Computed values

[DFT-HSE06] HfO₂ with an O vacancy on a threefold site next to Sn and Sr (Δμ(O) = −3 eV) (remark: Fermi level 2 eV below the conduction edge): ΔEf = 2.11 eV